Simulation summary

Calculations on h-BN-like ZnO with 25% Ca substitution on the cation sublattice, layers constrained to be planar (clamped to the wurtzite phase's (0001) plane at +2% biaxial strain, one quasi-random Zn36Ca12O48 cell) with r2SCAN+rVV10 yield an effective coordination number of zinc of 3.6, a mean bond length of zinc atoms of 1.962 Å, an effective coordination number of calcium of 4.7, a mean bond length of calcium atoms of 2.214 Å, an effective coordination number of oxygen of 3.6 and a mean bond length of oxygen atoms of 2.008 Å.